Computed values

We ran r²SCAN on orthorhombic Ca(AsF₆)(BF₄) (Pnma, orthorhombic) and found that its ΔE(VB1–VB2) is 0.00 eV.

When trigonal SrInIO₆ (P-31c, trigonal) is calculated with r²SCAN, the ΔE(VB1–VB2) is 0.00 eV.

When cubic Sr₃AsCl₃ (Pm-3m, cubic) is calculated with r2SCAN+rVV10, the ΔE(VB1–VB2) is 0.00 eV.

We ran r²SCAN on monoclinic YNbO₄ (P2/c, monoclinic) and found that its ΔE(VB1–VB2) is 0.14 eV.

We ran r²SCAN on rhombohedral Ba₂PrSbO₆ (R-3, rhombohedral) and found that its ΔE(VB1–VB2) is 0.03 eV.

When monoclinic Tl₂PdI₂Br₄ (C2/m, monoclinic) is calculated with r2SCAN+rVV10, the ΔE(VB1–VB2) is 0.04 eV.

We ran r2SCAN+rVV10 on orthorhombic H₂S (Pbcm, orthorhombic) and found that its ΔE(VB1–VB2) is 0.00 eV.

We ran r²SCAN on rhombohedral Bi₂Ti₃(PO₄)₆ (R3, rhombohedral) and found that its ΔE(VB1–VB2) is 0.02 eV.

We ran r2SCAN+rVV10 on Cs3KCu2As2 (Pm) and found that its ΔE(VB1–VB2) is 0.54 eV.

We ran r²SCAN on cubic La₃Ga₅O₁₂ (Ia-3d, cubic) and found that its ΔE(VB1–VB2) is 0.01 eV.

When tetragonal Rb₂HfBrCl₅ (I4mm, tetragonal) is calculated with r2SCAN+rVV10, the ΔE(VB1–VB2) is 0.00 eV.

When tetragonal KLiTl₂Cl₈ (I-4, tetragonal) is calculated with r2SCAN+rVV10, the ΔE(VB1–VB2) is 0.00 eV.

We ran r2SCAN+rVV10 on tetragonal AuIn₅Te₈ (P-42m, tetragonal) and found that its ΔE(VB1–VB2) is 0.00 eV.

When tetragonal Ag₂MgO₄ (I4₁/a, tetragonal) is calculated with r²SCAN, the ΔE(VB1–VB2) is 0.00 eV.

We ran r²SCAN on monoclinic Ba₄O₃F₂ (C2/m, monoclinic) and found that its ΔE(VB1–VB2) is 0.00 eV.

We ran r²SCAN on rhombohedral CuHfNS (R-3m, rhombohedral) and found that its ΔE(VB1–VB2) is 0.00 eV.